Computed values

Within SevenNet-0 (machine-learned potential), cubic Cs2LiSbI6 (space group Fm-3m) (+0.75% biaxial strain parallel to (001)) is found to have a lowest optical phonon frequency at Γ (imaginary shown as negative) of -52.32 1/cm.